Simulation summary

cubic Cu (space group Fm-3m), step kink (step edge ∥ [011]) on the (100) surface, unreconstructed, from the vicinal (29 -5 3) surface with kinks 10.1 Å apart and terraces 9.1 Å wide
functional: DFT (PBEsol)
remark: the same calculation in r2SCAN+rVV10 missed its lab check; not converged with the slab's thickness or the k-mesh
kink formation energy: 136 meV
mean distance between thermal kinks (estimated at 25 °C for independent kinks): 26 nm
mean distance between thermal kinks (estimated at 200 °C for independent kinks): 3.8 nm
mean distance between thermal kinks (estimated at 400 °C for independent kinks): 1.6 nm

cubic Mo (space group Im-3m), step kink (step edge ∥ [1-11]) on the (110) surface, unreconstructed, from the vicinal (17 14 -5) and (15 10 -3) surfaces with kinks 11.7 and 9.9 Å apart and terraces 9.1 and 8.7 Å wide, mean of its two sorts of kink
functional: RPBE on rescaled PBEsol geometries
remark: the same calculation in r2SCAN+rVV10 missed its lab check
kink formation energy: 271 meV
mean distance between thermal kinks (estimated at 25 °C for independent kinks): 5200 nm
mean distance between thermal kinks (estimated at 200 °C for independent kinks): 100 nm
mean distance between thermal kinks (estimated at 400 °C for independent kinks): 15 nm